Computed values

Task: estimate the HISS result for an intact Si-N bond near the interface of nitrogen-treated SiO2 on Si(001) (1.5 Å into the amorphous SiO2 from interface 1, total charge 0, reaction: Si-N + NH3 → Si-NH2 + H-N) (remark: one path at one site in one model; not checked against measurements).
Answer: energy of the reaction-path starting point relative to the neutral site and NH3 at infinite separation 1.55 eV, ETS relative to neutral site + NH3(g) 2.37 eV and EFS − E(site⁰) − E(NH3, gas) 2.02 eV